Calculations on a Zn atom (with a share of the trapped electrons; neighbours O at 1.87, 2.13 and 2.18 Å; nearest metal Ga at 2.48 Å; 1.41 Å from the defect) at an O vacancy (charge 0; the missing O was bonded to 1 Ga and 2 Zn; nearest metals Zn at 1.4 Å, Ga at 1.7 Å, Zn at 1.9 Å, Ga at 3.1 Å and Ga at 3.4 Å) in a-Ga-Zn-O (cation ratio Ga:Zn = 1:1) with LAK on r2SCAN geometries (remark: such values missed their lab check; a learned potential made the glass) yield a quadrupole coupling C_Q of ⁶⁷Zn of -27.7 MHz and a field-gradient asymmetry η of 0.63.
Calculations on a short-circuited MoN(0001)/Al<sub>0.86</sub>Sc<sub>0.14</sub>N(0001)/MoN(0001) capacitor with a wurtzite film and N-terminated electrodes (monodomain layer 8 cation planes thick, lower-fraction cation ordered into zigzag chains, abrupt junctions, MoN (NiAs prototype) strained to be commensurate with the layer) with r2SCAN+rVV10 (remark: not checked against measurements; an electrode reconstructed; sensitive to spin) yield an electric displacement field in the film's middle of 127.6 μC/cm².
With optB86b-vdW on r2SCAN geometries, we obtain for manganese diffusing by the vacancy mechanism in osmium in No. 194 (replacing osmium, with an osmium-site vacancy as its partner) a magnetic moment of Mn (in the lowest state) of 1.84 μB.
With r2SCAN+rVV10//rev-vdW-DF2, we obtain for the reaction Ir(EtCp)(chd)* → Ir(cyclo[C(CHCH3)CHCHCHCH])(chd)* + H* on Ir(211) precovered with 7.7 NH per nm² (1.82 nm² cell, chd: 1,3-cyclohexadiene) (remark: the same calculation in rev-vdW-DF2 missed its lab check on clean surfaces' barriers) an energy of the transition state relative to the gas-phase reactant of -1.66 eV.
With RPBE ΔSCF on r2SCAN+rVV10 geometries, we obtain for a surface Co atom (bonded to 9 Co, and to Si of the adsorbate; level with the adsorbate-free surface's top heavy atom; one of 3 alike) beside the adsorbed product of the step SiHMe3 → SiMe3* + H* on uncovered (0001) face of cobalt (surface coverage 1.19 nm⁻²) (remark: its lab check passed, but had no case like this; its calibration, in a metal, may not carry over; the product may have lower forms; about the mean of a spin-split line) a core-level Co 2p3/2 binding energy (from the Fermi level, calibrated to one measured line) of 778.17 eV.
With r2SCAN on HSE06 geometries, we obtain for a nearest-neighbor Y<sub>Hf</sub>–Ti<sub>Hf</sub> pair in monoclinic hafnia in No. 14 (charge 0, spin 1/2, about C1 symmetry, nucleus: Y with 7 O at 2.15 to 2.46 Å, part of the defect, 4.54 Å from the atom with the most spin) (remark: a lower, rearranged state exists; the isotropic part lacks core polarization) an isotropic ⁸⁹Y hyperfine coupling a of -7.26 MHz and an axial ⁸⁹Y hyperfine coupling b (A∥ = a + 2b) of -1.76 MHz.
With DFT-r2SCAN, we obtain for a Ga atom (bonded to 4 O at 1.81 to 1.93 Å) in amorphous In-Ga-Zn-O (In:Ga:Zn = 1:4:1) (pristine structure from quench run 5) (remark: such values missed their lab check; a learned potential made the glass) a quadrupole coupling C_Q of ⁷¹Ga of -12.8 MHz and a field-gradient asymmetry η of 0.55.
Calculations on Zn replacing Si near the interface of an amorphous SiO<sub>2</sub> layer on amorphous InGaZnO<sub>4</sub> (4-coordinated site (all O) in amorphous SiO<sub>2</sub>, 0.8 Å away from interface 2) with DFT-HSE06 (remark: one site in one model; this method missed its lab check) yield an isotropic O-17 hyperfine coupling of the atom with the most spin (charge state -1) of -58.8 MHz.
Calculations on a pair made of vanadium replacing silicon and aluminum replacing silicon in 4H-silicon carbide (4H polytype, charge -1, spin 1/2, on the hexagonal site of Si and the quasi-cubic site of Si, about Cs symmetry, nucleus: Si with 4 C at 1.85 to 1.90 Å, 3.11 Å from the atom with the most spin, mean of 2 alike) with DD-PBE0 on HSE06 geometries (remark: the isotropic part lacks core polarization) yield an isotropic ²⁹Si hyperfine coupling a of -24.8 MHz and an axial ²⁹Si hyperfine coupling b (A∥ = a + 2b) of -1.73 MHz.
Calculations on In replacing Hf near the interface of an amorphous HfO<sub>2</sub> layer on amorphous In<sub>3</sub>GaZn<sub>2</sub>O<sub>8</sub> (6-coordinated site (all O) in amorphous In<sub>3</sub>GaZn<sub>2</sub>O<sub>8</sub>, 0.0 Å away from interface 1) with DFT-HSE06 (remark: one site in one model; a metastable level; the glass itself may hold the carrier; involves a charge at which the stack's own anions bond to each other; this method missed its lab check) yield a transition level above valence band of amorphous In3GaZn2O8 (+1/0) of 1.60 eV, a transition level below conduction band of amorphous In3GaZn2O8 (+1/0) of 0.67 eV, a transition level above valence band of amorphous HfO2 (+1/0) of 2.01 eV and a transition level below conduction band of amorphous HfO2 (+1/0) of 3.54 eV.
Calculations on a surface N atom (bonded to 2 Si, and to Al of the adsorbate; 0.2 Å below the adsorbate-free surface's top heavy atom; N-Si 1.65 to 1.72 Å, N-adsorbate Al 2.21 Å) beside the adsorbed product of the step AlMe2(OiPr) → AlMe(OiPr)* + Me* on clean β-Si<sub>3</sub>N<sub>4</sub>(0001) surface (surface coverage 0.67 nm⁻²) with PBEsol ΔSCF on r2SCAN+rVV10 geometries (remark: its lab check passed, but had no case like this; the surface is metastable, as it has a lower form; the product may have lower forms) yield a core-level N 1s binding energy (from the vacuum level of the adsorbate-free surface, calibrated to one measured line) of 402.92 eV and a core-level N 1s binding-energy shift (relative to the substrate's own line) of 0.11 eV.
With rev-vdW-DF2, we obtain for an ordered monolayer of the phosphonic acid C6H7O3P (R-PO(OH)2 → RPO3H* + H*, R = phenyl, H* on a surface anion) on bare (100) surface of MgO (3.79 × 10¹⁴ molecules/cm², 2 per cell) (remark: this kind of calculation missed its lab check; protons moved, so the layer isn't quite the equation's product; the molecules pull a cation off the surface, and may etch it) a monolayer thickness (from the uncoated surface's top atom to the molecules', not counting H) of 7.2 Å.
Calculations on the gas-phase oxidative addition Rh(MeCp) + GeH4 → RhH(GeH3)(MeCp) with PBE0-D3(BJ) on a saddle from the learned potential OrbMol-v2 (remark: not checked against measurements; DFT didn't confirm this saddle) yield a transition-state electronic energy relative to the separated reactants (triplet path, step 2 of 2) of -114.3 kJ/mol.
Calculations on the gas-phase protolysis HfI4 + (CH3)3CNH2 → Hf((CH3)3CNH)I3 + HI with ωB97M-V//ωB97X-D3(BJ) (remark: this method missed its lab check on transition metals' reaction enthalpies) yield a reaction enthalpy at 298 K of 36.9 kJ/mol, a Gibbs energy of reaction at 100 °C and 1 bar of 38.3 kJ/mol, a Gibbs energy of reaction at 200 °C and 1 bar of 39.0 kJ/mol, a Gibbs energy of reaction at 300 °C and 1 bar of 39.7 kJ/mol and a Gibbs energy of reaction at 400 °C and 1 bar of 40.3 kJ/mol.
Calculations on an ordered monolayer of the alkyne C12H5F17 (R-C≡CH → RCC* + ½ H2, R = 1H,1H,2H,2H-perfluorodecyl) on bare (100) surface of TiN with r2SCAN+rVV10 on rev-vdW-DF2 geometries (remark: this kind of calculation missed its lab check) yield a packing density with the lowest energy per molecule (out of 2.8, 3.2 and 3.74) of 3.20 molecules/nm².
With r2SCAN+rVV10, we obtain for a 6-atom Pd cluster on a free monolayer of MoS2, with one top S in 16 missing (lowest flat-lying form) (remark: the flat form isn't level) a shortest Pd-Pd distance within the cluster of 2.67 Å, a shortest distance to a surface S atom of 2.23 Å, a net Bader charge on the cluster of 0.29 e, a net Hirshfeld spin moment on the cluster of 0.0 μB and an adhesion energy against the free cluster frozen in this shape (positive if bound) of 9.65 eV.
With r2SCAN + harmonic transition-state theory, we obtain for a regular Si-O bond near the HfO<sub>2</sub>/Si(001) interface (0.4 Å into the Si from interface 1, the upper (001) face of Si against HfO2, total charge 0, reaction: Si-O + H2 → Si-H + H-O) (remark: one path at one site in one model; only H's modes are counted; no tunnelling; not checked against measurements) a kinetic isotope effect on the forward rate, hydrogen over deuterium (at 125 °C) of 1.6 and a kinetic isotope effect on the forward rate, hydrogen over deuterium (at 400 °C) of 1.8.
With DFT-r2SCAN, we obtain for the V_Ti–He complex in titanium aluminide in No. 123 (He coordination: 4 Ti + 8 Al) (remark: run without spin, though r2SCAN would give the crystal moments) a shortest He-Ti distance of 2.79 Å, a shortest He-Al distance of 2.87 Å and a distance of He from the nearest ideal Ti site (a vacated one) of 0.00 Å.
With r2SCAN+rVV10, we obtain for the etch step *RuO2 + *Cl → RuO2Cl(g) (the Ru is an adatom, and takes Cl from the terrace) on Ru(10-10) with 1.1×10¹⁴ cm⁻² Cl adsorbed on the terrace (0.92 nm² supercell) (remark: not checked against measurements; r2SCAN+rVV10's magnetism here may be an artefact; the open-shell product is less sure) an overall barrier (largest rise from any state to a later one, desorption included) of 7.20 eV.
Calculations on a surface O atom (bonded to Si, and to Si of the adsorbate; 0.1 Å above the adsorbate-free surface's top heavy atom) beside the adsorbed product of the step O-SiHCl2* + O3 → O-SiCl2(OOOH)* (earlier: SiHCl3 binds at O-H and loses Cl as HCl) on α-cristobalite SiO2(101) with 4.9 single silanols per nm² (coverage 0.61 per nm²) with r2SCAN on r2SCAN+rVV10 geometries (remark: the product may have lower forms) yield a Bader charge of O (ground state) of -1.61 e and a Bader charge of O (with the core hole, counting its charge) of -0.91 e.
With r2SCAN (VASP), we obtain for interstitial helium at a coherent (111) twin boundary in gallium(III) phosphide in No. 216 (rotation-type twin, total supercell charge 0) a Bader charge of He (on the lowest site in the fault) of -0.1 e, a shortest He-Ga distance (on the lowest site in the fault) of 2.517 Å, a Bader charge of He (far from the fault) of -0.1 e, a shortest He-Ga distance (far from the fault) of 2.414 Å and a relaxation volume (far from the fault) of 3.7 Å³.
Calculations on a substrate-free layer, 0.21 nm thick, parallel to the (100) plane of ditungsten nitride in No. 141 (number of atomic layers N = 1) with PBEsol on rescaled r2SCAN geometries yield a density of states at the Fermi level of 1.20 states/(eV atom).
Calculations on the dissociation of adsorbed CH<sub>3</sub>OH into adsorbed CH<sub>2</sub>OH and H on PF<sub>3</sub>-precovered Rh(111) (3.0 PF<sub>3</sub> per nm²) (supercell area of 1.01 nm²) with harmonic transition-state theory on r2SCAN+rVV10//rev-vdW-DF2 (remark: the same calculation in rev-vdW-DF2 missed its lab check on clean surfaces' barriers; any barrier to entering the layer is left out; the slab's lower magnetic state isn't used) yield a log10 of the reaction probability per collision from the gas (300 °C, if the layer doesn't block it) of -0.6.
Calculations on the surface reaction SiH<sub>4</sub>(ads) → SiH<sub>3</sub>(ads) + H(ads) on Ni/Si-terminated NiSi(111) initially covered with 6.9 Cl adatoms per nm² (supercell area of 1.16 nm²) with RPBE//rev-vdW-DF2 (remark: the layer rearranges into a higher form than its reference, and a lower one may exist) yield a reverse activation barrier from the separately adsorbed products of 0.53 eV.